Calculated properties

[r2SCAN] orthorhombic Al3InNPAs2 (Pmm2, #25): avg. NN distance (Al) = 2.057 Å
[r2SCAN] orthorhombic Al4GaNP4 (Imm2, #44): avg. NN distance (Al) = 2.111 Å